With DFT (r2SCAN), we obtain for MgGa (space group Pmma, No. 51) a wavelength (dip in reflectance) of 500 nm and a reflectance (dip in reflectance) of 65 %.
Calculations on FePd2 (space group P-3m1) with DFT (r2SCAN) yield a wavelength (dip in reflectance) of 490 nm and a reflectance (dip in reflectance) of 58 %.
With DFT (r2SCAN), we obtain for Cr2MnCo (space group P4mm) a wavelength (dip in reflectance) of 540 nm and a reflectance (dip in reflectance) of 53 %.
Calculations on LaPd2Sn2 (space group P21/m, No. 11) with DFT (r2SCAN) yield a wavelength (dip in reflectance) of 450 nm and a reflectance (dip in reflectance) of 31 %.